Computed values

Y₆Ag₄AlGa (No. 12), +1.6% equibiaxial strain in (010) by r2SCAN => D(E) averaged from about 0.4 eV below to about 0.4 eV above EF 0.734 states/eV per atom, ΔE vs. the undeformed cell 4.259 meV/atom, mean in-plane stress (negative in compression) 1.686 GPa
MgMnCu₄Zn₂ (No. 123), +3% equibiaxial strain in (100) by r2SCAN => D(E) averaged from about 0.4 eV below to about 0.4 eV above EF 0.299 states/eV per atom, largest single-site spin moment (m_max) 3.989 Bohr magnetons
RuSe₄ (No. 12) by vdW-DF2 => D(E) averaged from about 0.4 eV below to about 0.4 eV above EF 0.485 states/eV per atom
ZrSn3S5Te3 (P3m1) by mBEEF => D(E) averaged from about 0.4 eV below to about 0.4 eV above EF 0.225 states/eV per atom